With r2SCANh, we obtain for Sr2MnS2F2 (P-4m2, #115) a calculated widest gap near the Fermi level of 3.740 eV, a calculated gap between filled and empty levels of 3.740 eV and a largest spin moment on one atom of 4.356 μB.

With GGA-PBEsol, we obtain for a gallium-for-germanium substitution in ordered Ge0.5Si2Sn0.5C2 (Cm, #8) (site fraction 1/5) a substitution energy of -0.12 eV.

Calculations on the (10-10) surface plane of Y6MnSn2 (P-62m, #189) (7.0-Å-thick slab) with HSE06 yield a calculated band gap of 0.00 eV.

With r²SCAN, we obtain for the (010) surface plane of PtCu2Al (C2/m, #12) (6.9-Å-thick slab) a work function of 4.44 eV.

With r2SCAN+rVV10, we obtain for FePTe (P21/c, #14) a volume of 16.4 Å³ per atom.

With AM05, we obtain for ilmenite-type sodium manganese trichloride a calculated widest gap near the Fermi level of 2.068 eV and a calculated gap between filled and empty levels of 2.068 eV.

Calculations on a neutral Y vacancy in Mg3Y3RhCuZn (P3) (27-atom cell) with r²SCAN yield a mean outward shift of the defect site's first shell of neighbours of -0.050 Å and a largest shift of a host atom of 0.411 Å.

With MACE-MPA-0 (machine-learned potential), we obtain for Ca4Ga2Al (R-3m, #166) an elastic constant C44 of 20.40 GPa, a Poisson's ratio (Hill average) of 0.219, a longitudinal speed of sound in a polycrystal of 4.409 km/s, a transverse speed of sound in a polycrystal of 2.646 km/s and an elastic Debye temperature of 286.9 K.

Calculations on Ta4PtNi (P4/mcc) with EAM (force field) yield a bulk modulus of 168 GPa.

Calculations on the (110) surface plane of HfZrAg (I4mm, #107) (6.8-Å-thick slab) with HSE06 (remark: doubtful: it includes the strain energy of another functional's geometry) yield a surface energy of 2.00 J/m².

Calculations on BaMg2AuZn (I4mm, #107) with GGA-PBEsol yield a lowest optical phonon at the zone centre (negative if imaginary) of 72.52 cm⁻¹.

Calculations on the (100) surface plane of TiVW (P4/nmm, #129) (9.3-Å-thick slab) with r2SCAN+SOC yield a density of states within about 0.2 eV of the Fermi level of 1.089 states/eV per atom.

Calculations on the (100) surface of RbAuS2 (Cmcm) (11.4 Å film) with r²SCAN yield a calculated smallest direct gap of 1.142 eV.

Calculations on MgHf2Ir3 (P4/mmm, #123) with mBEEF (remark: doubtful) yield a density of states within about 0.2 eV of the Fermi level of 0.420 states/eV per atom.

Calculations on a lead-for-gallium substitution in Cr6GaGe (Pm-3, #200) (site fraction 1/4) with LDA (remark: doubtful: it includes the strain energy of another functional's geometry) yield a substitution energy of 2.96 eV.

With r²SCAN, we obtain for a molybdenum-for-tungsten substitution in WCrMn4 (F-43m, #216) (site fraction 1/4) a density of states within about 0.4 eV of the Fermi level of 1.293 states/eV per atom.

Calculations on La3Al3Si (Imm2) with PET-MAD-S 1.6 (machine-learned potential) yield a formation energy of -0.58 eV per atom.

With GGA-PBEsol, we obtain for a (110) thin film of MoMnAs (thickness t ≈ 8 Å (ordered-cell indices), Fe substitution at the outermost Mn sites) a density of states within about 0.2 eV of the Fermi level of 0.530 states/eV per atom.

With optB86b-vdW, we obtain for Pd substituting for Ir in ScIrO4 (P21/c) (1 in 8) a density of states within about 0.4 eV of the Fermi level of 0.574 states/eV per atom.

Calculations on a neutral Si-on-C antisite in Ge5Si2C (Cm) (32-atom cell) with HSE06 yield a density of states within about 0.4 eV of the Fermi level of 0.012 states/eV per atom.

Calculations on the (110) surface plane of La2NiSn4 (Amm2, #38) (8.0-Å-thick slab) with r2SCAN+rVV10 (remark: doubtful: it includes the strain energy of another functional's geometry) yield a surface energy of 1.18 J/m².

With GGA-PBEsol, we obtain for the (0001) surface plane of palladium (Pd) (R-3m, #166) (4.5-Å-thick slab) a surface energy of 1.63 J/m². Experiment gives Pd (fcc, Fm-3m) a mean surface energy of 2.1 J/m².

With r²SCAN, we obtain for TaRhCuNi3 (R3m, #160) a volume of 12.1 Å³ per atom.

Calculations on a lutetium-for-scandium substitution in Sc2RuNi (Fm-3m, #225) (site fraction 1/16) with r²SCAN yield a lattice constant a of 6.354 Å, a mean distance from the doped site to its 8 nearest neighbours of 2.786 Å and a change in volume per atom of 0.796 %.

With GGA-PBEsol, we obtain for Ta substituting for Ge in kesterite Cu2ZnGeS4 (I-4) (1 in 4) a substitution energy of -0.19 eV.

Calculations on a titanium-for-yttrium substitution in YWO4 (C2/c, #15) (site fraction 1/4) with LDA+U yield a density of states within about 0.4 eV of the Fermi level of 0.453 states/eV per atom, a spin polarisation near the Fermi level of 11.48 %, a net spin moment of the cell of 2.627 μB and a largest spin moment on one atom of 1.049 μB.

With HSE06, we obtain for an indium-for-mercury substitution in MgHg2S3 (Imm2, #44) (site fraction 1/10) (remark: doubtful: it includes the strain energy of another functional's geometry) a substitution energy of -0.16 eV.

With r²SCAN, we obtain for Ge2SbTe4 (C2/m, #12) a volume of 30.9 Å³ per atom.

With HSE06, we obtain for a phosphorus-for-selenium substitution in Pt3Bi2Se2 (I213, #199) (site fraction 1/8) a substitution energy of 0.22 eV.

With GGA-PBEsol, we obtain for ordered Hf1.5Ti0.5Pd (P4mm, #99) (remark: without LO-TO splitting) a highest zone-center phonon of 255 cm⁻¹.

Calculations on the (010) surface of La6NSe3S2 (C2/m) (12.3 Å film) with r2SCAN+D4+SOC (remark: doubtful: it includes the strain energy of another functional's geometry) yield a surface energy of 1.03 J/m².

With MS0, we obtain for a scandium-for-calcium substitution in CaTi2O4 (Cmcm, #63) (site fraction 1/6) a density of states within about 0.4 eV of the Fermi level of 0.411 states/eV per atom.